First-principles data

HSE predicts that the (111) surface of PdF2 in Pa-3 (ending in 3 F over F, from the bulk band edges) has an ionization energy of 7.71 eV.
r²SCAN predicts that a (010)-oriented surface of MgTa2S4 in No. 44 (outermost layer Mg, subsurface 2 S, from the bulk band edges) has an ionization energy of 3.84 eV.
r²SCAN predicts that a (001)-oriented surface of SrTi2O5 in No. 63 (outermost layer half a layer of SrO, subsurface O, from the bulk band edges) has an ionization energy of 4.93 eV.
r²SCAN gives a (21-1)-oriented surface of GdY15O24 in No. 5 (outermost layer 3 O, subsurface 3 O, 3 O, 3 O and 6 Y, from the bulk band edges) an ionization energy of 6.06 eV.
HSE predicts that a (010)-oriented surface of Sr2FeTaO6 in No. 14 (outermost layer half a layer of O, subsurface half a layer of O and Sr2FeTaO2, from the bulk band edges) has an ionization energy of 7.47 eV.
HSE predicts that a (10-1)-oriented surface of RbVP2S7 in No. 5 (outermost layer P, subsurface S, from the bulk band edges) has an ionization energy of 6.41 eV.
r2SCAN+U gives a (001)-oriented surface of Sr2FeSbO6 in No. 87 (outermost layer Sr2O2, subsurface FeSbO4, from the bulk band edges) an ionization energy of 3.85 eV.
r2SCAN+U gives the (11-20) surface of Sr4NiO6 in R-3c (ending in 2 Sr over 2 O, from the bulk band edges) an ionization energy of 3.81 eV.